Computed values

N$_{5}$Nb$_{2}$SrTi (Cmcm)
functional: r²SCAN
mean atomic volume: 13.2 Å³ per atom

BaMo$_{2}$O$_{6}$ (P-1)
functional: r²SCAN
largest atomic magnetic moment: 0.21 Bohr magnetons
magnetization: 0.00 T
magnitude of the spin polarization at the Fermi level: 0.00 %
energy of the lowest non-ferromagnetic order relative to the ferromagnetic state: -9 meV per magnetic atom

Zn4P2S (P43212)
functional: r2SCAN+rVV10
bulk modulus B: 77 GPa

CaN$_{2}$NiSn (C2/m)
functional: r²SCAN
mean atomic volume: 13.3 Å³ per atom

O$_{2}$SrTi (C2/m)
functional: r2SCAN+U
enthalpy of formation: -2.87 eV per atom

CCu$_{2}$ (R-3m)
functional: r²SCAN
density: 6.58 g/cm³
decomposition energy (negative if stable): 175 meV/atom
cohesive energy: 4.96 eV per atom
DOS(E$_{F}$): 0.22 per eV per atom

Cu$_{3}$NaO$_{12}$Os$_{4}$ (Im-3)
functional: r2SCAN+U
bulk modulus B: 242 GPa

CuFeSb (R3m)
functional: r²SCAN
shear modulus: 35 GPa
elastic modulus: 93 GPa

Si$_{3}$W (Pmma)
functional: r²SCAN
density: 7.14 g/cm³
decomposition energy (negative if stable): 100 meV/atom
cohesive energy: 5.63 eV per atom
DOS(E$_{F}$): 0.26 per eV per atom

Ca$_{3}$Te$_{4}$Y (C2/m)
functional: r²SCAN
shear modulus: 29 GPa
elastic modulus: 71 GPa

AgF$_{14}$Fe$_{4}$ (P-1)
functional: r2SCAN+U
enthalpy of formation: -2.41 eV per atom

Nb$_{2}$Se$_{5}$Ta (P2$_{1}$/m), NM calculation
functional: r2SCAN+rVV10
calculated band gap: 0.00 eV

BiCr2O5 (P21/c), (110) surface
functional: r²SCAN
E$_{surf}$: 1.10 J m-2

(001) EuF$_{7}$Hf surface (P2$_{1}$)
functional: r²SCAN
ionization potential (IP): 9.54 eV

Sc2C (P-3m1)
functional: r²SCAN
magnetic moment per atom: 0.00 μB/atom

Cu$_{8}$O$_{11}$ (Fdd2), u: 8.8, double counting: following, bands: pbesol, kelvin: 600
functional: PBEsol+DMFT at 600 K with U = 8.8 eV
smaller of the magnetic-ion shares of the valence and conduction band edge states in DMFT, taken as 0 when no gap exists or a wide band sets it: 0.00 %

AuGaO$_{5}$Si (C2/m)
functional: r²SCAN
magnetic moment per atom: 0.00 μB/atom

AlTiTaO6 (P21212)
functional: r²SCAN
density: 6.44 g/cm³
decomposition energy (negative if stable): 8 meV/atom
cohesive energy: 6.92 eV per atom

O$_{4}$Sr$_{5}$ (P-3m1)
functional: r²SCAN
enthalpy of formation: -2.60 eV per atom

Co$_{4}$Ge$_{4}$Ta (P2$_{1}$)
functional: r²SCAN
mean atomic volume: 13.7 Å³ per atom

HfO$_{5}$Pd$_{2}$ (P2$_{1}$)
functional: r²SCAN
enthalpy of formation: -1.64 eV per atom

triclinic Os₃MnLi (P1̄)
functional: r²SCAN
magnetic moment per atom: 0.00 μB/atom

Se$_{2}$TeZn$_{3}$ (Imm2)
functional: r2SCAN+rVV10
mean atomic volume: 24.2 Å³ per atom

Li$_{2}$P$_{3}$SSc$_{3}$ (R3m)
functional: r²SCAN
density: 2.87 g/cm³
decomposition energy (negative if stable): 56 meV/atom
DOS(E$_{F}$): 0.11 per eV per atom

HoNiPb$_{5}$ (Pm)
functional: r²SCAN
enthalpy of formation: -0.19 eV per atom

CsF$_{3}$V (R3m)
functional: r2SCAN+U
largest atomic magnetic moment: 2.32 Bohr magnetons
magnetization: 0.00 T
energy of the lowest non-ferromagnetic order relative to the ferromagnetic state: -39 meV per magnetic atom

S$_{3}$SbSc (R3c)
functional: r2SCAN+rVV10
density: 3.68 g/cm³
decomposition energy (negative if stable): 68 meV/atom
cohesive energy: 4.45 eV per atom

N$_{2}$TiZr$_{5}$ (C2)
functional: r²SCAN
density: 6.29 g/cm³
decomposition energy (negative if stable): 36 meV/atom
cohesive energy: 6.36 eV per atom
DOS(E$_{F}$): 0.41 per eV per atom

(0001) Hf$_{3}$K$_{3}$Na$_{2}$Te$_{14}$Ti$_{4}$ surface (P-3m1)
functional: r²SCAN
E$_{surf}$: 0.04 J m-2

InMoO$_{6}$ (P2$_{1}$/m)
functional: r2SCAN+rVV10
enthalpy of formation: -1.61 eV per atom

PtS$_{2}$Zn (P-4m2)
functional: r2SCAN+rVV10
enthalpy of formation: -0.71 eV per atom

Fe$_{11}$O$_{16}$ (Cc)
functional: r2SCAN+U
density: 4.90 g/cm³
decomposition energy (negative if stable): 57 meV/atom